Simulation summary

compound & case & method & remark & result \\
\hline
formation of Ir(CO)₃ and SiH₃Cl from IrCl(CO)₃ and SiH₃ via gas-phase abstraction & - & PBE0-D3(BJ)//ωB97X-D3(BJ) & the same calculation in ωB97M-V missed its lab check on activation energies; the saddle lies below the separated products; strong spin-orbit coupling is left out & enthalpy of activation at 298 K (doublet pathway, from separated reactants) -68.1 kJ mol⁻¹ \\
protolytic elimination of HCl from Nb(CH₃)₃Cl₂ + CH₃OH to form Nb(CH₃O)(CH₃)₃Cl in the gas phase & - & CCSD(T)//ωB97X-D3(BJ) & the same calculation in ωB97M-V missed its lab check on activation energies; its basis overbinds saddles with such heavy atoms, so the barrier is probably too low & enthalpy of the singlet transition state relative to the separated reactants at 298 K 15.9 kJ mol⁻¹ \\
gas-phase ligand-exchange reaction MoH₃Cl₂ + SiH₄ → MoH₄Cl + SiH₃Cl & - & PW6B95-D3(BJ)//ωB97X-D3(BJ) & not checked against measurements; the saddle lies below the separated products; a lower saddle may exist & enthalpy of activation at 298 K (doublet pathway, from separated reactants) 57.7 kJ mol⁻¹ \\
gas-phase protolysis Mo(N(CH3)2)4 + (CH3)3CNH2 → Mo((CH3)3CNH)(N(CH3)2)3 + HN(CH3)2 & - & PW6B95-D3(BJ)//ωB97X-D3(BJ) & the same calculation in ωB97M-V missed its lab check on activation energies; part of the path wasn't followed, so the barrier may be higher & enthalpy of the singlet transition state relative to the separated reactants at 298 K 74.2 kJ mol⁻¹ \\
the gas-phase protolysis Si(OCH3)4 + CH3SH → Si(OCH3)3(SCH3) + CH3OH & - & PBE0-D3(BJ)//ωB97X-D3(BJ) & the same calculation in ωB97M-V missed its lab check on activation energies & enthalpy of the singlet transition state relative to the separated reactants at 298 K 114.1 kJ mol⁻¹ \\
reaction MoF₅(g) + SiH₃N(CH₃)₂(g) → Mo(N(CH₃)₂)F₄(g) + SiH₃F(g) (ligand exchange) & - & ωB97M-V//ωB97X-D3(BJ) (ωB97X-V for some structures) & not checked against measurements & enthalpy of activation at 298 K (doublet pathway, from separated reactants) -67.1 kJ mol⁻¹ \\
gas-phase protolysis NiCp2 + HBr → NiCpBr + CpH & - & ωB97M-V//ωB97X-D3(BJ) & this method missed its lab check on activation energies; part of the path wasn't followed, so the barrier may be higher & 298 K activation enthalpy for the triplet channel measured from the separated-reactant asymptote 63.2 kJ mol⁻¹ \\
the gas-phase protolysis AlH(CH3)Cl + HCl → AlHCl2 + CH4 & - & CCSD(T)//ωB97X-D3(BJ) & the same calculation in ωB97M-V missed its lab check on activation energies & enthalpy of the singlet transition state relative to the separated reactants at 298 K 13.4 kJ mol⁻¹ \\
protolytic elimination of HCl from YCl₃ + HCOOH to form Y(HCOO)Cl₂ in the gas phase & - & CCSD(T)//ωB97X-D3(BJ) & the same calculation in ωB97M-V missed its lab check on activation energies; the saddle lies below the separated products; its basis overbinds saddles with such heavy atoms, so the barrier is probably too low & enthalpy of the singlet transition state relative to the separated reactants at 298 K -81.8 kJ mol⁻¹ \\
gas-phase reaction of CpRu(CO)2Et with GeH₄ to give CpRu(CO)2H and GeH₃CH₂CH₃ & - & ωB97M-V//ωB97X-D3(BJ) & not checked against measurements; part of the path wasn't followed, so the barrier may be higher & enthalpy of the singlet transition state relative to the separated reactants at 298 K 193.6 kJ mol⁻¹ \\
gas-phase abstraction Al(CH3CH(CH3)O)(CH3)2 + F → Al(CH3CH(CH3)O)(CH2)(CH3) + HF & - & PW6B95-D3(BJ)//ωB97X-D3(BJ) & the same calculation in ωB97M-V missed its lab check on activation energies; the saddle lies below the separated products & enthalpy of activation at 298 K (doublet pathway, from separated reactants) -178.6 kJ mol⁻¹ \\
protolytic elimination of HCl from ReCl₅ + H₂O₂ to form Re(OOH)Cl₄ in the gas phase & - & r²SCAN-D4//ωB97X-D3(BJ) & the same calculation in ωB97M-V missed its lab check on activation energies; strong spin-orbit coupling is left out & 298 K activation enthalpy for the triplet channel measured from the separated-reactant asymptote -16.5 kJ mol⁻¹ \\
gas-phase insertion pathway from SiBr₄ + GeH₂ to GeH₂BrSiBr₃ & - & CCSD(T)//ωB97X-D3(BJ) & the same calculation in ωB97M-V missed its lab check on activation energies; its basis overbinds saddles with such heavy atoms, so the barrier is probably too low & enthalpy of the singlet transition state relative to the separated reactants at 298 K -1.3 kJ mol⁻¹ \\
gas-phase ligand-exchange reaction CrO₂Cl₂ + SiH₂Cl₂ → CrH(O)₂Cl + SiHCl₃ & - & r²SCAN-D4//ωB97X-D3(BJ) & not checked against measurements & enthalpy of the singlet transition state relative to the separated reactants at 298 K 95.5 kJ mol⁻¹ \\
gas-phase insertion Pt(MeCp)(CH3)3 + SiHCl → Pt(SiHClCH3)(MeCp)(CH3)2 & - & PW6B95-D3(BJ)//ωB97X-D3(BJ) & the same calculation in ωB97M-V missed its lab check on activation energies & enthalpy of the singlet transition state relative to the separated reactants at 298 K -7.7 kJ mol⁻¹ \\
silylation Ni(acac)2 + SiH₂Cl₂ → Ni(SiHCl₂)(acac) + acacH in the gas phase & Hacac: acetylacetone (enol), acac: acetylacetonate & PBE0-D3(BJ)//ωB97X-D3(BJ) & not checked against measurements; the saddle lies below the separated products; a ground state's spin is unsure & 298 K activation enthalpy for the triplet channel measured from the separated-reactant asymptote 108.1 kJ mol⁻¹ \\
formation of SiCl₃ and GeH₃Cl from SiCl₄ and GeH₃ via gas-phase abstraction & - & r²SCAN-D4//ωB97X-D3(BJ) & the same calculation in ωB97M-V missed its lab check on activation energies & enthalpy of activation at 298 K (doublet pathway, from separated reactants) 60.7 kJ mol⁻¹ \\
protolytic elimination of HCl from MoCl₃I + HI to form MoCl₂I₂ in the gas phase & - & ωB97M-V//ωB97X-D3(BJ) & this method missed its lab check on activation energies; part of the path wasn't followed, so the barrier may be higher & 298 K activation enthalpy for the triplet channel measured from the separated-reactant asymptote 46.5 kJ mol⁻¹ \\
protolytic elimination of HCl from Ta(CH₃)₃Cl₂ + HI to form Ta(CH₃)₃ClI in the gas phase & - & PBE0-D3(BJ)//ωB97X-D3(BJ) & the same calculation in ωB97M-V missed its lab check on activation energies & enthalpy of the singlet transition state relative to the separated reactants at 298 K 48.3 kJ mol⁻¹ \\
gas-phase addition W((CH3)3CN)2(N(CH3)2)2 + SiH2Cl2 → W(SiH2ClNC(CH3)3)((CH3)3CN)(N(CH3)2)2Cl & - & r²SCAN-D4//ωB97X-D3(BJ) & not checked against measurements & enthalpy of the singlet transition state relative to the separated reactants at 298 K 25.0 kJ mol⁻¹ \\
gas-phase ligand exchange Pt(CH3)3Cp + Al(CH3)3 → Pt(CH3)4 + Al(CH3)2Cp & - & r²SCAN-D4//ωB97X-D3(BJ) & not checked against measurements; the saddle lies below the separated products & enthalpy of the singlet transition state relative to the separated reactants at 298 K 34.8 kJ mol⁻¹ \\
gas-phase ligand-exchange reaction BHCl₂ + SiH₄ → BH₂Cl + SiH₃Cl & - & PBE0-D3(BJ)//ωB97X-D3(BJ) & not checked against measurements & enthalpy of the singlet transition state relative to the separated reactants at 298 K 68.7 kJ mol⁻¹ \\
protolytic elimination of HCl from Ti(OH)Cl₃ + H₂O to form Ti(OH)₂Cl₂ in the gas phase & - & PBE0-D3(BJ)//ωB97X-D3(BJ) & the same calculation in ωB97M-V missed its lab check on activation energies & enthalpy of the singlet transition state relative to the separated reactants at 298 K 28.8 kJ mol⁻¹ \\
gas-phase abstraction reaction between Zr(N(CH₃)₂)4 and CH₃ producing Zr(CH₃NCH₂)(N(CH₃)₂)3 plus CH₄ & - & PW6B95-D3(BJ)//ωB97X-D3(BJ) & the same calculation in ωB97M-V missed its lab check on activation energies & enthalpy of activation at 298 K (doublet pathway, from separated reactants) 19.6 kJ mol⁻¹ \\